Computed values

* ordered Hf0.5Zr0.5O2 (Pc), C–Y complex (C_O–Y_Zr), polar orthorhombic phase, Hf and Zr in alternate (001) planes, charge +2, spin 1/2, on the O site with 2 Hf and 2 Zr at a mean 2.19 Å, about C1 symmetry, nucleus: Hf with 6 O at 2.02 to 2.30 Å and 1 C at 2.26 Å, 2.26 Å from the atom with the most spin: DD-PBE0 on HSE06 geometries (remark: the isotropic part lacks core polarization) isotropic hyperfine coupling constant of ¹⁷⁷Hf 43.3 MHz, dipolar ¹⁷⁷Hf hyperfine coupling constant T (A∥ = a_iso + 2T) 10.9 MHz
* fluorinated wurtzite ZnO(10-10) with 11.9 F per nm², F atom (in C5HF6O2; bonded to C; one of 6 alike) of reacted hexafluoroacetylacetone (enol) (split into C5HF6O2 (on Zn) and H (on O)), surface coverage 0.75 nm⁻²: HSE06 ΔSCF on r2SCAN+rVV10 geometries (remark: not checked against measurements; the surface is metastable, as it has a lower form; other products may be lower) core-level F 1s binding-energy shift relative to F bonded to C in gaseous Hhfac, a mean over 6 such atoms -0.40 eV
* thermal (non-plasma) ALD of cobalt on Co(0001): Co(Me-amd)2 followed by H2O2, doses: 10 Pa for 2 s then 100 Pa for 10 s, with 5 s purges, Me-amd: N,N'-dimethylacetamidinate: a mean-field microkinetic model on rev-vdW-DF2 (worse than guessing on published processes) (remark: this model missed its lab check; may miss an oxide, with no Hubbard U; the model has no sink for the precursor's carbon, so any that stays limits growth; saturation is unsure, as dense layers rebuild the surface; self-limited growth, with solid C favoured) net growth per cycle of cobalt at a deposition temperature of 300 °C 2.1 atoms/nm²
* clean (100) facet of TiN, ordered monolayer of the sulfonic acid C6H6O3S (R-SO3H → RSO3* + ½ H2, R = phenyl), 4.48 molecules/nm², 2 per cell: rev-vdW-DF2 (remark: this kind of calculation missed its lab check; such tilts were far too large) avg. tail tilt vs. surface normal 36 °
* the reaction CCCCC* → CCCC* + C* on Al/Co-terminated CoAl(110): harmonic transition-state theory on RPBE//rev-vdW-DF2 base-10 logarithm of the per-site reverse rate constant in s⁻¹ at 300 °C and unit coverages -1.8
* Si(SiH3)3–Cl + HF reaction in water (Si–Cl cleavage, cluster model of Si following a halogen etch), 3 additional explicit water molecules, 1 M etchant, associative mechanism: r2SCAN-D4/SMD//B3LYP-D4 (remark: this method missed its lab check; the change with temperature is unreliable; a lower path may exist) log₁₀(k_TST/s⁻¹) per bond (80 °C, [etchant] = 1 M) 7.3
* monoclinic HfO2, La–Cu complex (La_Hf–Cu_i), μ_tot(q = +1) = 1 μB, μ_tot(q = 0) = 0 μB: HISS (remark: this method missed its lab check) (+/0) level relative to the valence band maximum 3.21 eV, (+/0) level's depth below the conduction band minimum 3.37 eV
* hafnium boride HfB2 (P6/mmm), Mg interstitial: DFT-r2SCAN (remark: not checked against measurements; may not be converged with the cell's size; it pushes an atom of B off its site) dissolution energy of Mg, referenced to bulk Mg 11.37 eV
* wurtzite AlN (P63mc), vacancy of Al next to a vacancy of N, net spin 1 μB at charge -1 and 0 μB at charge -2: DFT-r2SCAN (remark: the carrier changes its orbital on the way; from an extrapolated curve; such barriers missed their lab check, and real ones can be far lower) classical hole trapping barrier from configuration-coordinate potential energy curves, defect charge -2 before capture 0.32 eV
* clean Al(100) surface, recoil ejection of Al from the surface, outward normal kick, Al site with 12 Al-Al bonds to the surface, 2.03 Å down from the uppermost atom, 1.27 nm² surface cell at 0 K: r2SCAN molecular dynamics (remark: this method missed its lab check on differences between elements' cohesive energies; not converged with the k-mesh; it probably has to squeeze past another atom; from the kinematics of one elastic head-on hit from behind, so not a sputtering threshold) lowest helium ion kinetic energy that can impart the threshold recoil 26.2 eV, lowest neon ion kinetic energy that can impart the threshold recoil 12.0 eV, lowest argon ion kinetic energy that can impart the threshold recoil 12.2 eV, lowest krypton ion kinetic energy that can impart the threshold recoil 16.0 eV, lowest xenon ion kinetic energy that can impart the threshold recoil 20.8 eV, lowest primary electron energy able to impart the threshold recoil 129 keV
* F-passivated 2×1 Si(100) surface with each dimer atom capped by a single F, one impact of a neutral 25 eV Cl atom, perpendicular incidence, target point 0.1 Å from the highest Si, line 0.59 Å from F lying 1.5 Å above the top and 0.10 Å from Si lying at the top, substrate at 0 K, depth zero at the host's highest atom and negative above it: r2SCAN molecular dynamics (remark: one trajectory, not a mean) ΔE_pot(t = 0.8 fs) -0.12 eV, ΔE_pot(t = 6.2 fs) -0.07 eV, ΔE_pot(t = 11.6 fs) 0.66 eV, ΔE_pot(t = 17.3 fs) 5.26 eV, ΔE_pot(t = 21 fs) 8.14 eV, ΔE_pot(t = 25.3 fs) 5.27 eV
* amorphous In-Ga oxide (In:Ga = 2:1), O atom (bonded to 1 In and 2 Ga; 3.85 Å from the defect) at an O vacancy holding one H (charge +1; as H on metal; the missing O was bonded to 1 In and 2 Ga; nearest metals Ga at 1.8 Å, Ga at 2.0 Å, In at 2.6 Å, In at 3.3 Å and In at 3.3 Å): DFT-r2SCAN (remark: not checked against measurements; a learned potential made the glass; without the cell's charged background, about 0.2 eV higher per unit of positive charge; with the core hole its sign may differ) initial-state O 1s core-level shift (CLS) from the mean O binding energy in the defect-free film -0.01 eV, initial-state O 1s core-level binding energy shift relative to the same atom in the defect-free structure -0.02 eV
* a-SiOₓ (x = 1.5, Si44O66 model), reaction Si-O + HCl → Si-Cl + H-O of one molecule with one Si-O bond, attack on Si bonded to 3 O and 1 Si, at one 1.66 Å bond chosen for a low-energy TS, the leaving O linking 2 Si at 121°: rev-vdW-DF2 on r2SCAN+rVV10 geometries (remark: not checked against measurements; the glass is a bond-switching model) energy of the pre-reaction complex relative to the gas-phase molecule and the bare glass -0.02 eV
* the reaction W(C2H4)Cl5* → WCl5* + C2H4* on W(110): harmonic transition-state theory on optB88-vdW//rev-vdW-DF2 (remark: the same calculation in rev-vdW-DF2 missed its lab check on barriers; the path may rise further; only an estimate, as no saddle converged) log10 of the forward rate constant in s⁻¹ at 200 °C 12.1, log10 of the forward rate constant in s⁻¹ at 300 °C 12.1, log10 of the forward rate constant in s⁻¹ at 400 °C 12.1, base-10 logarithm of the per-site reverse rate constant in s⁻¹ at 300 °C and unit coverages -16.7
* reaction Al(hfac)(CH3)2* → Al(CH3)2* + hfac* on Al/Cu-terminated θ-CuAl2(101), hfac: hexafluoroacetylacetonate: harmonic transition-state theory on optB88-vdW//rev-vdW-DF2 (remark: the same calculation in rev-vdW-DF2 missed its lab check on barriers; no saddle, and the path may rise further) log10 of the forward rate constant in s⁻¹ at 200 °C 6.0, log10 of the forward rate constant in s⁻¹ at 300 °C 7.6, log10 of the forward rate constant in s⁻¹ at 400 °C 8.7, log10 of the reactive uptake coefficient per gas-surface collision at T = 300 °C 0.0
* amorphous indium-gallium oxide (3:1 In:Ga), H atom (neighbours In at 1.88 Å (which has 4 O), In at 2.07 Å (5 O); nearest O at 2.60 and 2.75 Å) at an O vacancy holding one H (charge +1; as H on metal; the missing O was bonded to 4 In; nearest metals In at 2.0 Å, In at 2.2 Å, In at 2.4 Å, In at 2.6 Å and In at 3.3 Å): LAK on r2SCAN geometries (remark: such values missed their lab check, which had only other elements; a learned potential made the glass) ²H quadrupole coupling C_Q (eQV_zz/h) 0.045 MHz, quadrupolar asymmetry 0.28
* AlH(CH3) on the Al/Sc-terminated (111) surface of Al3Sc at an initial Br coverage of 8.6 atoms nm⁻², surface cell area 1.16 nm²: RPBE//rev-vdW-DF2 (remark: the same calculation in rev-vdW-DF2 missed its lab check on clean surfaces; an adsorbed state may be short-lived) ΔE_form with Al(s) and CH4(g) as reference states 1.21 eV, shift in adsorption energy vs. the clean surface (positive if weaker) 1.15 eV
* gaseous In2(C2H6NO)2(Et)4 in the saturated vapor over solid In2(C2H6NO)2(Et)4 (C2H6NO has SMILES NCC[O-]), hypothetical molecular crystal built by substitution into the Al analogue's structure, P21/c, 2 f.u. per primitive cell: r2SCAN-D4//rev-vdW-DF2 (remark: the same calculation in rev-vdW-DF2 missed its lab check on differences between like compounds; melting and decomposition are ignored; this method overstates metal-organics' vapor pressures, on average over tenfold) mole fraction at the temperature giving a vapor pressure of 1 Torr 1
* HfO2 + 6.25 at.% Y (cation basis), orthorhombic Pbca, antipolar, with 1.56% of O sites empty to balance the dopant charge, polar-phase (111) in-plane lattice, ε_∥ = +3%, this phase in its lowest-energy epitaxial orientation, single quasirandom Hf30Y2O63 supercell: HSE06 on r2SCAN+rVV10 geometries (remark: not checked against measurements) top of the occupied states relative to that of the polar orthorhombic Pca2_1 film, anion-aligned -0.06 eV, conduction-band offset relative to the polar Pca21 film (anion-aligned) 0.45 eV
* Pb-doped Sr4Ti3O10 (Ruddlesden-Popper phase, 4 Sr replaced per 2 formula units), lowest-energy arrangement among those sampled, no residual stress, space group P1, a ≤ b on the ideal Ruddlesden-Popper lattice: r2SCAN+rVV10 (remark: not checked against measurements; its symmetry isn't settled; includes local shifts around the defects) average polar shift of Ti in the a direction 0.000 Å, mean Ti polar displacement along the b axis 0.038 Å, c component of the average Ti polar displacement 0.002 Å
* single N-for-O substitution in an amorphous oxide with cation composition In:Ga:Zn = 1:1:4: DFT-r2SCAN (remark: a learned potential made the glass; not checked against measurements, and a related check on crystals missed; a single hole may be bound too weakly) standard deviation over sites of the Fermi level at which charge states +1 and 0 have equal formation energy 0.40 eV, width (standard deviation) of the distribution over sites of VBM-referenced (+1/0) transition levels 0.37 eV
* surface reaction SiHN(CH3)2(ads) → SiN(CH3)2(ads) + H(ads) on ScSi(010) with mixed Sc/Si termination (c < a < b): r2SCAN+rVV10//rev-vdW-DF2 (remark: not checked against measurements) Δ_rE for separately adsorbed species -0.17 eV
* O-precovered Ru(0001) (0.25 ML, hcp sites, 2×2), F atom (bonded to Ti; one of 2 alike) of intact adsorbed TiF4, surface coverage 0.99 nm⁻²: PBEsol ΔSCF on r2SCAN+rVV10 geometries (remark: not checked against measurements; a bond of the surface opens) BE(F 1s) + Φ(adsorbate-free surface) − BE(F 1s, F bonded to Ti in TiF4 gas) -3.98 eV
* MFM capacitor at 0 V (ferroelectric: tetragonal P4mm PbTiO3 (001), both electrodes: Pt (001)), 17 cation planes thick, ending in TiO2, fcc Pt strained to fit the film, abrupt single-domain model, with Al in place of all the outermost cations at its top interface, polarized toward the top interface, reached by spontaneous reversal from the opposite polarity, at the interface that the polarization points toward: r2SCAN+rVV10 (remark: not checked against measurements; the film reconstructed here) area-normalised count of contacts from film oxygen to electrode platinum 13.3 per nm², minimum d(O–Pt) across the interface (film O, electrode Pt) 2.24 Å, avg. contact length, film O to electrode Pt 2.24 Å, area-normalised count of contacts from film aluminum to electrode platinum 26.6 per nm², minimum d(Al–Pt) across the interface (film Al, electrode Pt) 2.92 Å, avg. contact length, film Al to electrode Pt 2.92 Å